According to HSE06, CsNaLi4Bi2 [P3m1] (remark: doubtful: the cell and its end members may not have kept one structure) has a ΔH_mix relative to CsNa5Bi2 (P3m1) and CsLi5Bi2 (P3m1) of -4.277 meV atom⁻¹.